DFT results

Within SevenNet-0 (machine-learned potential), In3Ru (P42/mnm) is found to have a heat of formation of -0.17 eV/atom.

Within rVV10, Ti2TaS2Se4 (Cm) is found to have a heat of formation of -1.10 eV/atom.

Within TM, HgSbAs (P3m1) (remark: doubtful: it includes the strain energy of another functional's geometry) is found to have a heat of formation of 0.07 eV/atom.

Within DFT-PBEsol, Zn2MgPbTe4 (P3m1) is found to have a heat of formation of -0.39 eV/atom.

Within DFT-r2SCAN, Pt2Ge3Si (Aem2) is found to have a heat of formation of -0.25 eV/atom.

TaSi5Ge6 (C222) was studied in PET-OMat-S (machine-learned potential), where its heat of formation equals 0.28 eV/atom.

Within LAK, HfRh2Cu (P4/mmm) is found to have a heat of formation of -0.67 eV/atom.

Within DFT-PBEsol, LiCo2SbSe4 (I-42m) is found to have a heat of formation of -0.21 eV/atom.

Within DFT (LDA), Ga2Ta2O2BrCl7 (P1) (remark: doubtful: it includes the strain energy of another functional's geometry) is found to have a heat of formation of -1.88 eV/atom.

Ag5Te2Cl (C2/m) was studied in DFT-HSE06, where its heat of formation equals -0.24 eV/atom.

Within DFT-r2SCAN, Pd7Ta (I4/mmm) is found to have a heat of formation of -0.33 eV/atom.

Within MACE-MPA-0 (machine-learned potential), D03 GaMn3 (remark: not the ground state) is found to have a heat of formation of -0.05 eV/atom.